Crystal & Case & Method & Remark & Only stable charge state within the gap of amorphous In$_3$GaZn$_2$O$_8$ [e] \\
\hline
Ti on In's site near the interface of amorphous HfO2 on amorphous In3GaZn2O8 & 0.9 Å into the amorphous In3GaZn2O8 from interface 2, at a site bonded to 6 O & HISS & one site in one model; shallow levels aren't counted & 1 \\